Simulation summary

Task: estimate the PBEsol result for a V_Zn (q = 0) center (site 2 of 6) in Zn6S5Se (#6) (supercell size: 24 atoms).
Answer: calculated maximum gap around the Fermi energy 1.888 eV and calculated occupied-unoccupied gap 0.000 eV

Task: estimate the BLYP result for ZnHfN2 (#122).
Answer: calculated maximum gap around the Fermi energy 2.366 eV and calculated occupied-unoccupied gap 2.366 eV

Q: What does PBEsol give for K6Cd6OCl17 (#5)?
A: The calculated maximum gap around the Fermi energy is 1.762 eV and the calculated occupied-unoccupied gap is 0.418 eV.

Q: What does GW (G₀W₀@r2SCAN) give for a Se_Te center (site 1 of 2) in BaCu2Te2 (#62) (substituted fraction x = 1/16)?
A: The calculated maximum gap around the Fermi energy is 1.017 eV and the calculated occupied-unoccupied gap is 1.017 eV.

Q: What does HSE06 give for a H_O center (next to 1 In and 2 Ta) in wolframite indium tantalate (12.5% H-doped)?
A: The calculated maximum gap around the Fermi energy is 4.227 eV and the calculated occupied-unoccupied gap is 0.000 eV.

Q: What does HSE06 give for a Ga_Sn center in RbCrSnSe4 (#6) (substituted fraction x = 1/4)?
A: The calculated maximum gap around the Fermi energy is 0.263 eV, the calculated occupied-unoccupied gap is 0.000 eV, the total spin magnetic moment of the cell is 11 Bohr magnetons and the largest atomic spin magnetic moment is 3.148 Bohr magnetons.

Q: What does DSH give for an Al_Ag center (site 2 of 2) in Ag3PSe4 (#31) (substituted fraction x = 1/12)?
A: The calculated maximum gap around the Fermi energy is 1.336 eV and the calculated occupied-unoccupied gap is 1.336 eV.

Q: What does HSE06 give for Mg2Pb4Se5I (#156) (dopants on mutually distant sites)?
A: The calculated maximum gap around the Fermi energy is 0.969 eV and the calculated occupied-unoccupied gap is 0.969 eV.